Simulation summary

* YbB2 [P6/mmm], (0001) surface, ending in half a plane of Yb over 2 B: r2SCAN surface energy 2.48 J/m2
* Sr3Sc2O6 [No. 139], (101) surface, outermost layer ScO, subsurface O: r2SCAN surface energy 0.85 J/m2
* Cu2FeSnSe4 [No. 121], (101) surface, outermost layer half a plane of Sn, subsurface Se: r2SCAN surface energy 0.55 J/m2
* MgB2S4O16 [No. 15], (20-1) surface, outermost layer 2 O, subsurface O: r2SCAN surface energy 0.40 J/m2
* CaLaZn3 [Cmcm], (010) surface, ending in Ca over Zn: r2SCAN surface energy 0.52 J/m2
* Li2TaO3 [No. 71], (001) surface, outermost layer Li, subsurface O: r2SCAN surface energy 1.05 J/m2
* Cu2BeGeS4 [No. 121], (101) surface, outermost layer half a plane of Be, subsurface S: r2SCAN surface energy 0.74 J/m2
* V5SiC2 [No. 140], (001) surface, outermost layer half a plane of Si, subsurface 2 V: r2SCAN surface energy 3.03 J/m2
* TiTaC2 [No. 123], (110) surface, outermost layer TiTaC2, subsurface TiTaC2: r2SCAN surface energy 1.68 J/m2
* Hg3CdTe4 [No. 31], (010) surface, outermost layer Hg2Te2, subsurface HgCdTe2: r²SCAN+rVV10 surface energy 0.22 J/m2
* LaCoSi3 [No. 107], (100) surface, outermost layer LaCoSi3, subsurface LaCoSi3: r2SCAN surface energy 1.26 J/m2
* Zr [No. 194], (10-12) surface, outermost layer Zr, subsurface 2 Zr: r2SCAN surface energy 1.58 J/m2; vs lab value: Zr (α (hcp), P63/mmc): mean surface energy 1.9 J/m²
* Fe3Ga4 [No. 12], (11-1) surface, outermost layer half a plane of Fe, subsurface FeGa: r2SCAN surface energy 1.45 J/m2
* Na2PtC2 [P-3m1], (10-10) surface, ending in Na over PtC2: r2SCAN surface energy 0.35 J/m2
* Sc7C5 [No. 12], (10-2) surface, outermost layer C, subsurface C and Sc: r2SCAN surface energy 1.11 J/m2
* Ca3RuO6 [R-3], (21-34) surface, ending in Ca3O6 over 2 Ru: r2SCAN surface energy 0.89 J/m2